Calculated properties

Task: estimate the rev-vdW-DF2 result for neutral antisite indium on the iridium sublattice in IrInO4 (P2/c) (simulation box of 24 atoms).
Answer: electronic DOS in a window of about ±0.4 eV centered on the Fermi energy 0.578 states/eV per atom

Task: estimate the DFT (r2SCAN) result for a neutral Si-on-Zn antisite in BaZn2Si2 (I4/mmm) (25-atom cell).
Answer: electronic DOS in a window of about ±0.4 eV centered on the Fermi energy 0.218 states/eV per atom

Task: estimate the HSEsol result for La3RuIn (R3c).
Answer: electronic DOS in a window of about ±0.4 eV centered on the Fermi energy 0.575 states/eV per atom

Task: estimate the DFT-PBEsol result for neutral antisite palladium on the gallium sublattice (site 1 of 3) in Ba2PdAu3Ga4 (P-4m2) (simulation box of 30 atoms).
Answer: electronic DOS in a window of about ±0.4 eV centered on the Fermi energy 0.518 states/eV per atom

Q: What does BEEF-vdW give for an indium atom occupying a palladium lattice site in SrPdZnGe2 (I-4m2) (substituted fraction x = 1/5)?
A: The electronic DOS in a window of about ±0.4 eV centered on the Fermi energy is 0.299 states/eV per atom.

Q: What does r2SCAN+SOC give for a neutral Sn-on-C antisite in Ti3SnC (Cmcm) (30-atom cell) (remark: doubtful: the average over energy may be far from the value at the Fermi level itself, and can even change the other way)?
A: The electronic DOS in a window of about ±0.4 eV centered on the Fermi energy is 0.645 states/eV per atom.

Q: What does DFT (r2SCAN) give for RuOs2Pd4 (C2/m)?
A: The electronic DOS in a window of about ±0.4 eV centered on the Fermi energy is 1.004 states/eV per atom and the Os3Pd4–Ru3Pd4 mixing energy (C2/m endmembers as reference) is -3.169 meV/atom.

Q: What does hybrid DFT (HSE06) give for a copper atom occupying an iridium lattice site in Cu3Au-type TaIr3 (substituted fraction x = 1/24)?
A: The electronic DOS in a window of about ±0.4 eV centered on the Fermi energy is 0.265 states/eV per atom.

Task: estimate the hybrid DFT (HSE06) result for the neutral platinum vacancy (next to 6 Ag and 6 Pt) in Pt7Ag5 (C2/m) (simulation box of 36 atoms).
Answer: electronic DOS in a window of about ±0.4 eV centered on the Fermi energy 0.468 states/eV per atom

Task: estimate the DFT (r2SCAN) result for Sr substituting for Ba (9-fold site) in Ba2CaAu (P4mm) (1 in 16).
Answer: electronic DOS in a window of about ±0.4 eV centered on the Fermi energy 0.973 states/eV per atom

Task: estimate the DFT-PBEsol result for a copper atom occupying a ruthenium lattice site in SrRu2P2 (I4/mmm) (substituted fraction x = 1/10).
Answer: electronic DOS in a window of about ±0.4 eV centered on the Fermi energy 0.400 states/eV per atom

Task: estimate the DFT-PBEsol result for the neutral tungsten vacancy (site 1 of 3) in W3Mo (I4/mmm) (simulation box of 32 atoms).
Answer: electronic DOS in a window of about ±0.4 eV centered on the Fermi energy 0.566 states/eV per atom